DFT results

Crystal; System; Theory; Remark; Thermochemical threshold E_th(0 K) [eV]
gas-phase dissociative ionization e⁻ + FeMe2 → FeMe + CH3⁺ + 2 e⁻; -; ωB97M-V//ωB97X-D3(BJ); not checked against measurements; 12.24
the gas-phase dissociative electron attachment e⁻ + IrCl2Br → IrCl2 + Br⁻; -; PBE0-D3(BJ)//ωB97X-D3(BJ); not checked against measurements; -1.13
gas-phase EI fragmentation pathway LaOBr + e⁻ → LaBr + O⁺ + 2e⁻; -; PBE0-D3(BJ)//ωB97X-D3(BJ); "not checked against measurements; a ground state's spin is unsure"; 21.34
dissociative ionization of gas-phase TaO2Br by electron impact to give TaOBr⁺ + O + 2e⁻; -; B2GP-PLYP-D3(BJ)//ωB97X-D3(BJ); not checked against measurements; 14.83
the gas-phase dissociative ionization e⁻ + Mn(MeCp)(CO) → Mn(CO) + MeCp⁺ + 2 e⁻; -; ωB97M-V//ωB97X-D3(BJ); "not checked against measurements; a ground state's spin is unsure; a ligand is only loosely held, with no true bond"; 10.74
gas-phase dissociative electron attachment e⁻ + W(NtBu)2(NMe2) → W(NtBu)2⁻ + NMe2; -; ωB97M-V//ωB97X-D3(BJ); not checked against measurements; 2.60
the gas-phase dissociative ionization e⁻ + LiI → Li + I⁺ + 2 e⁻; -; CCSD(T)//ωB97X-D3(BJ); not checked against measurements; 13.75
gas-phase ion-pair formation e⁻ + AlMe(OAc) → Al(OAc)⁺ + CH3⁻ + e⁻; -; B2GP-PLYP-D3(BJ)//ωB97X-D3(BJ); not checked against measurements; 9.72
gas-phase dissociative ionization e⁻ + AlMe(dmae) → AlMe⁺ + dmae + 2 e⁻; dmae: 2-dimethylaminoethoxo; PBE0-D3(BJ)//ωB97X-D3(BJ); not checked against measurements; 11.60
dissociative electron attachment to gas-phase RuF4 yielding RuF3⁻ + F; -; CCSD(T)//ωB97X-D3(BJ); not checked against measurements; 0.39
electron-induced heterolytic cleavage WHCl2 → WCl2⁺ + H⁻ in the gas phase; -; r²SCAN-D4//ωB97X-D3(BJ); not checked against measurements; 10.19
the gas-phase dissociative ionization e⁻ + HONO → NO2 + H⁺ + 2 e⁻; parent molecule: nitrous acid; CCSD(T)//ωB97X-D3(BJ); -; 16.94
gas-phase dissociative electron capture by Hf(SH)4 to give SH and the rearranged Hf(SH)3⁻ anion; -; PBE0-D3(BJ)//ωB97X-D3(BJ); not checked against measurements; 0.67
the gas-phase dissociative ionization e⁻ + Ir(NMe2)3 → Ir(NMe2)2 + NMe2⁺ + 2 e⁻; -; ωB97M-V//ωB97X-D3(BJ); "not checked against measurements; a ground state's spin is unsure; the ion is taken intact, though it has a lower isomer"; 11.71
gas-phase ion-pair formation e⁻ + EtPO3H2 → CH3CH2PO2OH⁺ (rearranged) + H⁻ + e⁻; parent molecule: ethylphosphonic acid; ωB97M-V//ωB97X-D3(BJ); not checked against measurements; 11.43
gas-phase dissociative electron attachment e⁻ + Et2S → CH3CHSCH2CH3 + H⁻; parent molecule: diethyl sulfide; r²SCAN-D4//ωB97X-D3(BJ); not checked against measurements; 2.97
the gas-phase dissociative ionization e⁻ + Ti(tBu)Cl3 → TiCl3 + tBu⁺ + 2 e⁻; -; PBE0-D3(BJ)//ωB97X-D3(BJ); not checked against measurements; 8.61
electron-impact ionization of GeH2(AsH3)(g) with fragmentation (ion: GeH2⁺ as weakly associated fragments, neutral: AsH3, outgoing electrons: 2); -; PBE0-D3(BJ)//ωB97X-D3(BJ); not checked against measurements; 9.60
the gas-phase ion-pair formation e⁻ + SiI(OMe)2 → Si(OMe)2⁺ + I⁻ + e⁻; -; ωB97M-V//ωB97X-D3(BJ); not checked against measurements; 6.78
gas-phase ion-pair formation e⁻ + MoCl(PMe3)2 → Mo(PMe3)2⁺ + Cl⁻ + e⁻; -; PBE0-D3(BJ)//ωB97X-D3(BJ); not checked against measurements; 5.30
gas-phase ion-pair formation e⁻ + NMe2 → MeN=CH2⁺ + H⁻ + e⁻; parent molecule: dimethylaminyl radical; ωB97M-V//ωB97X-D3(BJ); not checked against measurements; 9.68
dissociative ionization of gas-phase AlCl3(C2H4) by electron impact to give AlCl2(C2H4)⁺ + Cl + 2e⁻; -; CCSD(T)//ωB97X-D3(BJ); not checked against measurements; 11.60
dissociative ionization of gas-phase FeOF by electron impact to give FeO⁺ + F + 2e⁻; -; PBE0-D3(BJ)//ωB97X-D3(BJ); "not checked against measurements; a ground state's spin is unsure"; 13.52
gas-phase dissociative ionization e⁻ + BMe2(NH2) → BMe(NH2) + CH3⁺ + 2 e⁻; -; B2GP-PLYP-D3(BJ)//ωB97X-D3(BJ); not checked against measurements; 14.12
gas-phase ion-pair formation e⁻ + GeH2(tBu) → GeH(tBu)⁺ + H⁻ + e⁻; -; CCSD(T)//ωB97X-D3(BJ); not checked against measurements; 9.60
the gas-phase ion-pair formation e⁻ + InCpMe2 → InCpMe⁺ + CH3⁻ + e⁻; -; PBE0-D3(BJ)//ωB97X-D3(BJ); not checked against measurements; 8.34
gas-phase ion-pair formation e⁻ + Ru(dmbd) → Ru⁻ + dmbd⁺ + e⁻; dmbd: 2,3-dimethylbutadiene; r²SCAN-D4//ωB97X-D3(BJ); "not checked against measurements; an atom's spin-orbit lowering may be too small"; 9.86
gas-phase dissociative electron attachment e⁻ + Hf(MeCp)2Me → Hf(MeCp)2⁻ + CH3; -; ωB97M-V//ωB97X-D3(BJ); not checked against measurements; 3.27
the gas-phase dissociative ionization e⁻ + Hf(NEtMe) → Hf⁺ + NEtMe + 2 e⁻; -; PBE0-D3(BJ)//ωB97X-D3(BJ); "not checked against measurements; an atom's spin-orbit lowering may be too small"; 10.42
the gas-phase dissociative ionization e⁻ + TiH3 → TiH2 + H⁺ + 2 e⁻; -; r²SCAN-D4//ωB97X-D3(BJ); not checked against measurements; 16.13
gas-phase electron-impact dissociative ionization e + SnH3(NH2) → SnH3⁺ + NH2 + 2e; -; r²SCAN-D4//ωB97X-D3(BJ); not checked against measurements; 10.65
dissociative ionization of gas-phase SiHBr by electron impact to give SiBr⁺ + H + 2e⁻; -; B2GP-PLYP-D3(BJ)//ωB97X-D3(BJ); not checked against measurements; 10.21